First-principles data

Al₆PAs₅ (Cm, #8) | PET-MAD-S 1.6 (machine-learned potential) (remark: without LO-TO splitting) | ω_max(Γ): 415 cm-1
Pt₃SSe₅ (R3, #146), biaxial ε∥ = +1.5%, (0001) plane | PBE+D3(BJ) | atomic volume: 19.6 A^3/atom
TaMoCo4Ni2 (Amm2), +1.6% biaxial strain in the (010) plane | DFT-PBE | magnetization M: 0.12 μ_B/atom
MnFeO₃ (R3c, #161) | DFT-PBE | atomic volume: 10.1 A^3/atom
MoRuN₂ (P3m1, #156), under 5 GPa | DFT-PBEsol | density of states N(E) averaged over approximately EF ± 0.2 eV: 0.682 states/eV per atom
Cs₂AuGaCl₆ (Fm3̄m, #225) | HSE03 | calculated minimum direct energy gap: 0.251 eV
Na₄CuPdF₈ (P1̄, #2) | PBEsol+U | magnetization M: 0.07 μ_B/atom
HfNbTi2O8 (Pmmm), at 4 GPa | AM05 | density of states N(E) averaged over approximately EF ± 0.4 eV: 0.404 states/eV per atom